Simulation summary

Q: What does transition-state theory on HSE06-D3(BJ)//r2SCAN+rVV10 give for the reaction H2S(g) → SH* + H* (dissociative adsorption) at the two atoms of one dimer (bare Si and bare Si) on otherwise Cl-terminated Si(001)-(2×1) (surface supercell of 2.36 nm²) (remark: r2SCAN+rVV10 missed its lab check on barriers)?
A: The lg(k/s⁻¹), adsorbed state → TS, at 400 °C is 11.2, the lg(k/s⁻¹), adsorbed state → TS, at 600 °C is 11.6, the lg(k/s⁻¹), adsorbed state → TS, at 800 °C is 11.8 and the lg(k/s⁻¹), adsorbed state → TS, at 1000 °C is 12.0.